DFT results

crystal  symmetry  functional  result
GaAlRh₂Y  #42  HSE06  density of states within about 0.4 eV of the Fermi energy 0.392 states/eV per atom; highest phonon frequency at q = 0 for the cell used in the calculation 364.0 cm⁻¹; mixing energy relative to YRh₂Ga₂ and YRh₂Al₂ in the I4/mmm structure -5.632 meV per atom
V₈Mo₃Nb  #115  PBEsol  density of states within about 0.4 eV of the Fermi energy 0.739 states/eV per atom; Hill shear modulus 77.78 GPa; modulus of elasticity (Hill average) 208.9 GPa; highest phonon frequency at q = 0 for the cell used in the calculation 431.1 cm⁻¹; mixing energy relative to NbV₂ and MoV₂ in the Fd3̄m structure -16.65 meV per atom; Voigt-Reuss-Hill Poisson ratio ν_VRH 0.343
CaRu2P2  Fmmm  HSE12s  density of states within about 0.4 eV of the Fermi energy 0.223 states/eV per atom
Ga₃Y₆In₂Si  #107  HSE12+SOC  density of states within about 0.4 eV of the Fermi energy 0.487 states/eV per atom